Simulation summary

bixbyite In2O3, Ni in an interstitial position, in the lowest form on its migration path by r2SCAN (remark: the supercell may bias an open shell's anisotropy; not checked against measurements) -> lowest principal elastic dipole moment at charge +2 and EF = Ev (positive sign: defect expands the lattice) 6.0 eV, second-largest principal value of the elastic dipole tensor Pij at q = +2 with the Fermi level at the valence band edge (positive sign for expansion) 6.0 eV, highest principal component of the elastic dipole tensor, P_max (charge state +2, Fermi level at the valence band maximum, positive for expansion of the host) 9.6 eV
reaction SiH2I2* → SiH2I* + I* on Ni-terminated δ-Ni2Si(100) (axes b < a < c) precovered with 2.9 PF3 per nm², 1.05 nm² cell by r²SCAN+rVV10//rev-vdW-DF2 (remark: the same calculation in rev-vdW-DF2 missed its lab check on clean surfaces' barriers; the layer rearranges into a higher form than its reference, and a lower one may exist; a pose with a barely broken bond is lower; an adsorbate has partly split; an adsorbed state may be short-lived; it may split as it lands) -> Ea from the adsorbed reactant 0.38 eV
alpha-quartz SiO2 [P3_221], N-Al pair (N_O–Al_Si), in its lowest form at each charge by HSE06 (remark: not checked against measurements) -> defect relaxation volume for q = 0 16.6 Å3
rutile SnO2 [P4_2/mnm], substitutional Cl on the O site, charge +1, no free-carrier scattering, 1e20 defects/cm³ by PBEsol (partly with r²SCAN force constants) + T-matrix and Boltzmann transport (remark: the same calculation in r2SCAN missed its lab check on dopants that give free carriers; the defect's scattering is probably a little low) -> lattice thermal conductivity perpendicular to the c axis at 300 K 27.0 W/(m·K), phonon thermal conductivity parallel to the c-axis at T = 300 K 39.6 W/(m·K)
aqueous cleavage of the Si-C bond of SiF3-CH2NH2 (a cluster model of a low-k film, as made or after a plasma) by HF2⁻, 3 further explicit waters, etchant at 1 mol/L, associative path by r²SCAN-D4/SMD//B3LYP-D4 (remark: this method missed its lab check) -> Gibbs energy of activation at 25 °C taken as the largest increase from the reactants or any preceding minimum 108.6 kJ/mol, common logarithm of the transition-state theory (TST) rate per bond per second in 1 molar etchant at 25 °C -6.2
ZrSiO4 [I41/amd], vacancy of O, net spin 0 μB at charge 0 and 1 μB at charge -1 by DD-r²SCAN (remark: such values missed their lab check) -> vertical emission energy for radiative electron capture at charge state 0 0.29 eV, vertical optical transition energy for electron ionization at q = -1 2.05 eV, classical (Franck-Condon) emission energy for radiative hole capture at charge -1 5.63 eV, vertical absorption energy for exciting a valence band electron to the defect at charge 0 7.39 eV
amorphous InZnO_x (In/Zn = 1/2), O atom (of a hydroxyl; neighbours Zn at 2.04 Å (which has 4 O), In at 2.17 Å (6 O), In at 2.24 Å (5 O); H at 0.979 Å; 0.98 Å from the defect) at interstitial H (charge +1; as a hydroxyl; nearest metals Zn at 2.5 Å, In at 2.5 Å, In at 2.7 Å, In at 2.7 Å and In at 2.8 Å) by r²SCAN with a full core hole (remark: such values missed their lab check; a learned potential made the glass) -> ΔE_onset (O K-edge XAS, relative to the same atom without the defect) 2.10 eV, ΔE_centroid (O K-edge XAS, relative to the same atom without the defect) 1.06 eV
Ta [P4_2/mnm], neutral single vacancy, the lowest of the inequivalent Ta sites by r²SCAN+rVV10 on rescaled r²SCAN geometries (remark: not checked against measurements) -> defect formation energy 3.30 eV; vs observed: Ta (bcc, Im-3m): vacancy formation energy = 3.1 eV (quenched resistivity)
a shorted capacitor of polar (Pca21) Hf0.5Zr0.5O2 (111) between Rh(111) electrodes, 6 cation planes thick, ordered alloy, fcc Rh strained to fit the film, abrupt single-domain model, polarization counted from cubic fluorite, with 1/2 O added for each outermost cation at its top interface, at the bottom electrode by TASK on r²SCAN+rVV10 geometries (remark: the same calculation in r2SCAN+rVV10 missed its lab check; includes any change in the interface's bonding) -> electron barrier with polarization pointing away from the electrode minus that with it pointing toward the electrode -0.01 eV
bare (0001)-oriented Ru, band of the torsion of CH3 bonded to Si (mixed with the torsion of CH3 bonded to N; one mode per cell) at the reacting site after the step SiMe3* → SiMe2* + Me* (earlier: SiMe3(NMe2) dissociates at its bond to NMe2), 1.0 nm² cell by rev-vdW-DF2 (remark: such values missed their lab check in r2SCAN+rVV10; the product may have lower forms) -> ω_harm 359 1/cm
Zn/W co-doped zinc-blende GaN (25% Zn and 8.33% W, as fractions of cation sites), stress-free, one quasi-random Ga32Zn12W4N48 cell by HSE06 on r²SCAN+rVV10 geometries (remark: not checked against measurements) -> relative energy with respect to the wurtzite phase -36.9 meV per formula unit
pristine (110) facet of AlAs, reaction InCH3(g) → InCH3* (adsorption of a growth species), 1.36 nm² cell by RPBE//r²SCAN+rVV10 (remark: not checked against measurements) -> adsorption energy, negative when bound -1.15 eV